{"formula": "ordered HgSnSe0.5Te1.5", "sg": "C2/m", "xc": "r2SCAN meta-GGA", "ρ [g/cc]": 7.839, "average distance from each atom to its closest neighbor [angstrom]": 2.981, "unit-cell parameter a [angstrom]": 14.19, "b-axis length [angstrom]": 4.287, "c [angstrom]": 7.716, "conventional unit-cell parameter β [°]": 96.75}
{"formula": "MoNbS4", "sg": "P-6m2", "xc": "DFT-LDA", "DOS within ~0.2 eV of E_F [states/eV per atom]": 0.442}
{"formula": "Zn2PtO4", "sg": "Imma", "case": "Imma-ordered, unlike-pair fraction 46%", "xc": "EV93", "remark": "doubtful: the gap is so narrow that the bands may be crossed or inverted", "calculated energy band gap [eV]": 0.14}
{"formula": "Mg2CrN3", "sg": "C2/c", "xc": "SOGGA", "magnetization M [μB/atom]": 0.17}
{"formula": "NaBaHgBi", "sg": "F-43m", "case": "biaxially strained by +1.5% in the (111) plane", "xc": "GW (G0W0 from r²SCAN)", "calculated energy band gap [eV]": 1.19}
{"formula": "PdIn", "sg": "Pm-3m", "xc": "HSE06 hybrid DFT", "calculated energy band gap [eV]": 0.00, "expt.": "band gap 0 eV (B2, a metal, no gap)"}
{"formula": "Mg3Cd3Se4Te2", "sg": "P3m1", "xc": "DFT (PBEsol)", "direction-averaged hole mass m_h (harmonic mean) [m0]": 0.294, "shear modulus (VRH average) [GPa]": 14.15, "modulus of elasticity (Hill average) [GPa]": 38.45, "elastic stiffness coefficient c11 [GPa]": 69.08, "elastic stiffness coefficient c12 [GPa]": 35.78}
{"formula": "Hf4O", "sg": "Pm-3m", "xc": "N12-SX", "calculated energy band gap [eV]": 0.00}
{"formula": "Hf6ZnBi2", "sg": "P-62m", "xc": "r2SCAN meta-GGA", "cell volume per atom [Å3/atom]": 21.8}
{"formula": "NbZrInC", "sg": "P-3m1", "xc": "r2SCAN meta-GGA", "DOS within ~0.2 eV of E_F [states/eV per atom]": 0.312, "shear modulus (VRH average) [GPa]": 97.83, "modulus of elasticity (Hill average) [GPa]": 239.8, "elastic stiffness coefficient c11 [GPa]": 283.8, "elastic stiffness coefficient c12 [GPa]": 75.56, "elastic stiffness coefficient c13 [GPa]": 83.65}
{"formula": "Ce2O3", "sg": "P-3m1", "xc": "MS-PBEl", "remark": "doubtful: the cells may be in different spin or electronic states, so their differences needn't come from the stated change", "DOS within ~0.2 eV of E_F [states/eV per atom]": 1.447}
{"formula": "V2CSn", "sg": "Ama2", "xc": "PBEsol+DMFT", "largest local d moment surviving at long times in the paramagnet [μB]": 0.394, "largest instantaneous d-shell moment m_inst [μB]": 1.876, "quasiparticle mass enhancement": 1.375}
{"formula": "Ag4InSnSb2", "sg": "P-4m2", "xc": "HSE06 hybrid DFT", "remark": "doubtful: it includes the strain energy of another functional's geometry", "ΔH_f [eV atom⁻¹]": 0.10}
{"formula": "B2 TiNi", "sg": "Pm-3m", "xc": "HSE06 hybrid DFT", "DOS within ~0.2 eV of E_F [states/eV per atom]": 0.834, "average v_F [10⁵ m/s]": 4.782}
{"formula": "NaBe4As3", "sg": "R-3m", "xc": "DFT (PBEsol)", "direction-averaged hole mass m_h (harmonic mean) [m0]": 0.317}
{"formula": "hemusite (Cu6SnMoS8)", "case": "at p = 2 GPa", "xc": "DFT (PBEsol)", "calculated energy band gap [eV]": 0.53}